First-principles data

w-AlN, complex of an Y atom occupying an Al lattice site and a Zn atom occupying an Al lattice site, lowest-energy structure taken separately for each charge by HSE06 hybrid DFT (remark: its two charges lie on unlike sites or axes; not checked against measurements) → acceptor ionization energy (0/−1) 1.06 eV, ∂(ε(0/-1) − E$_{VBM}$)/∂P 6 meV/GPa, pressure coefficient of E$_{C}$ − ε(0/-1) 38 meV/GPa
intermediate for aqueous cleavage of the Si-O bond in the SiH(GeH$_{3}$)$_{2}$-OH cluster model of SiGe by HF in the presence of H$_{3}$O⁺, 3 further explicit waters, etchant at 1 mol/L, its parts already together, associative path; at this point: adduct by ωB97M-V/SMD//B3LYP-D4 → Wiberg bond order between the central Si and the leaving O 0.17, net atomic charge of the silicon centre from intrinsic atomic orbitals 0.76 e, IAO charge on the leaving O -0.75 e, WBI of the newly formed Si–F bond 0.50